First-principles data

Q: What does PBEsol give for anti-site disordering in RhAl (Pm-3m, cubic) (long-range order parameter 0.91, where 1 is ordered and 0 random)?
A: The minimum Al–Al nearest-neighbor distance is 2.53 Å, the minimum interatomic distance r_min for Al-Rh pairs is 2.33 Å and the minimum Rh–Rh nearest-neighbor distance is 2.60 Å.

Task: estimate the PBEsol result for Al randomly substituted for Ti in TiN (Fm-3m, cubic) (2.9 per 100 lattice sites, or 6% of the Ti sites).
Answer: minimum Al–Al nearest-neighbor distance 2.92 Å, minimum interatomic distance r_min for Al-Ti pairs 2.96 Å, minimum interatomic distance r_min for Al-N pairs 2.02 Å, minimum Ti–Ti nearest-neighbor distance 2.92 Å, minimum interatomic distance r_min for Ti-N pairs 2.07 Å and minimum N–N nearest-neighbor distance 2.80 Å

Task: estimate the PBEsol result for anti-site disordering in AuAl (P21/m, monoclinic) (long-range order parameter 0.00, where 1 is ordered and 0 random) (remark: the perfect host distorts too; the lattice partly rebuilt itself on relaxing; a cell changed shape, which a film might not allow; not fully relaxed).
Answer: minimum Al–Al nearest-neighbor distance 2.60 Å, minimum interatomic distance r_min for Al-Au pairs 2.44 Å and minimum Au–Au nearest-neighbor distance 2.71 Å

Task: estimate the PBEsol result for a random distribution of aluminum vacancies in TiAl (P4/mmm, tetragonal) (11.8 per 100 lattice sites, or 24% of the Al sites) (remark: the lattice partly rebuilt itself on relaxing; a cell changed shape, which a film might not allow).
Answer: minimum Al–Al nearest-neighbor distance 2.49 Å, minimum interatomic distance r_min for Al-Ti pairs 2.47 Å and minimum Ti–Ti nearest-neighbor distance 2.32 Å

Q: What does PBEsol give for Co randomly substituted for Al in CoAl (Pm-3m, cubic) (6.1 per 100 lattice sites, or 12% of the Al sites, begun with parallel moments)?
A: The minimum Al–Al nearest-neighbor distance is 2.79 Å, the minimum interatomic distance r_min for Al-Co pairs is 2.38 Å and the minimum Co–Co nearest-neighbor distance is 2.36 Å.